slab model of the orthorhombic Pca21 ZrO2 (100) surface (free-standing, 6 cation layers), polar axis c, with 2 HCl taken up on each face per 26 Å² cell by r²SCAN+rVV10 (remark: not checked against measurements; the bare film is only metastable; sensitive to the arrangement of H) => shift in bulk-based ionization potential from the bare-slab value (averaged over both surfaces) 1.05 eV
a free-standing (111) film of 5 cation layers cut from monoclinic (P21/c) Hf0.5Zr0.5O2, Hf and Zr in alternate planes, with 4 HF taken up on each face per 49 Å² cell by r²SCAN+rVV10 (remark: not checked against measurements; sensitive to the arrangement of H) => shift in bulk-based ionization potential from the bare-slab value (averaged over both surfaces) 0.58 eV
slab model of the orthorhombic Pca21 HfO2 (101) surface (free-standing, 8 cation layers), polar axis c, with 3 NH3 taken up on each face per 36 Å² cell by r²SCAN+rVV10 (remark: not checked against measurements; the bare film is only metastable; it may have no barrier to the lower form; some molecules are loosely bound and turn easily; sensitive to the arrangement of H; only metastable) => shift in bulk-based ionization potential from the bare-slab value (averaged over both surfaces) -1.34 eV